First-principles data

1. CuInSn (F-43m): HISS computed bandgap 0.0 eV